Q: What does r2SCAN+rVV10 give for a slab model of the monoclinic Hf$_{0.5}$Zr$_{0.5}$O$_{2}$ (011) surface (P21/c, free-standing, 8 cation layers) (alternating Hf and Zr planes, 1 HCl adsorbed per 38 Å² cell on each surface) (remark: not checked against measurements; sensitive to the arrangement of H)?
A: The mean bond length of Cl bound to 1 cation (at the face with the higher vacuum level) is 2.40 Å, the mean Bader charge of Cl bound to 1 cation (at the face with the higher vacuum level) is -0.68 e, the ⟨d$_{M}$–O⟩ for μ_3-O at the higher-E$_{vac}$ surface is 2.10 Å, the Bader charge averaged over O atoms bound to 3 cations on the face of higher vacuum level is -1.31 e, the average bond length of OH bonded to 2 cations on the surface with the higher vacuum level is 2.19 Å and the mean net charge per OH from Bader analysis (bound to 2 cations, higher-vacuum-level face) is -0.67 e.